First-principles data

unsupported 3-cation-layer ZrO2 (110) slab cleaved from the cubic Fm-3m phase, adsorbates: none, symmetry: constrained / r²SCAN+rVV10 (remark: not checked against measurements; keeps its phase only while its symmetry is held) / specific surface energy (mean of both faces): 2.05 J/m^2 / ΔE vs. bulk monoclinic (P21/c): 1694.6 meV per cation / energy relative to the most stable structure found for this film: 322 meV per cation / magnitude of the vacuum potential step across the slab: 0.00 eV